DFT results

Crystal & Case & Method & Remark & ²⁹Si a$_{iso}$ [MHz] & ²⁹Si anisotropic hyperfine parameter b (with A∥ = a + 2b) [MHz] \\
\hline
Si & gold interstitial (Au$_\text{i}$), charge 0, spin 1/2, about Td symmetry, nucleus: Si with 4 Si at 2.36 Å, 7.08 Å from the atom with the most spin, mean of 4 alike & PBEsol on HSE06 geometries & this charge is never the stable one; probably depends on the cell's size; rough, as it's sensitive to the k-mesh; the isotropic part lacks core polarization & -4.94 & -0.03 \\